Simulation summary

Q: What does HSE06 hybrid DFT give for As incorporated on the Ge sublattice (site 4 of 12) in Ge3Si (space group R3m) (1 in every 36 substituted) (remark: doubtful: it includes the strain energy of another functional's geometry)?
A: The substitutional energy is 0.8 eV.

Task: estimate the HSE06 hybrid DFT result for Cd incorporated on the In sublattice (site 2 of 4) in In4GaAlSb6 (space group C2) (1 in every 12 substituted) (remark: doubtful: the cells may differ in a second way, such as a distortion that only some of them made, so their differences needn't come from the stated change).
Answer: substitutional energy 0.0 eV

Task: estimate the DFT-LDA result for Au incorporated on the Ir sublattice (site 3 of 3) in RuIr3 (space group C2/m) (1 in every 24 substituted) (remark: doubtful: it includes the strain energy of another functional's geometry).
Answer: substitutional energy 1.3 eV

Q: What does r2SCAN meta-GGA give for Li incorporated on the Pd sublattice (site 3 of 4) in Ti2Pd9Ge (space group P4/mmm) (1 in every 36 substituted)?
A: The substitutional energy is 0.5 eV.

Task: estimate the r2SCAN meta-GGA result for Hf substituting for Sn in Sn2TiO4 (space group P42/mbc) (1 in 8) (remark: doubtful).
Answer: substitutional energy -2.1 eV

Q: What does HSE06 hybrid DFT give for Au incorporated on the Pd sublattice in La2Pd2O5 (space group P4_2/m) (1 in every 8 substituted)?
A: The substitutional energy is 2.1 eV.

Q: What does OFR2 give for Sb incorporated on the As sublattice (site 3 of 6) in InGa7P2As6 (space group Cm) (1 in every 12 substituted) (remark: doubtful: it includes the strain energy of another functional's geometry)?
A: The substitutional energy is 0.5 eV.

Task: estimate the GGA-PBEsol result for Pd incorporated on the Pt sublattice in SrMgHfPt2 (space group I-4m2) (1 in every 10 substituted).
Answer: substitutional energy 0.8 eV

Task: estimate the HSE06 hybrid DFT result for Zn incorporated on the Ta sublattice in D022 TaAl3 (1 in every 9 substituted).
Answer: substitutional energy 2.6 eV

Task: estimate the GGA-PBEsol result for Be incorporated on the Si sublattice in Cu2HgSiS4 (space group Pmn2_1) (1 in every 4 substituted).
Answer: substitutional energy 0.4 eV

Q: What does HSE06 hybrid DFT give for Cu incorporated on the Ag sublattice in YPtAg2 (space group I4/mmm) (1 in every 18 substituted)?
A: The substitutional energy is 0.2 eV.

Q: What does WC give for Sb incorporated on the Se sublattice (5-fold site) in RbKFe2Se4 (space group C2) (1 in every 16 substituted) (remark: doubtful: it includes the strain energy of another functional's geometry)?
A: The substitutional energy is 2.1 eV.

Task: estimate the r2SCAN meta-GGA result for B substituting for Si (site 1 of 10) in SnSi5 (space group P3m1) (1 in 30).
Answer: substitutional energy 0.1 eV

Q: What does TM give for S incorporated on the O sublattice in BaAuO2 (space group P6_3/mmc) (1 in every 16 substituted)?
A: The substitutional energy is 1.4 eV.

Q: What does GGA-PBEsol give for Sn incorporated on the Al sublattice in gamma′-Pt3Al (1 in every 8 substituted)?
A: The substitutional energy is 1.2 eV.

Task: estimate the rev-vdW-DF2 result for Ge substituting for Al (site 2 of 5) in Ti2NbAl9 (space group C2/m) (1 in 27) (remark: doubtful: it includes the strain energy of another functional's geometry).
Answer: substitutional energy 0.1 eV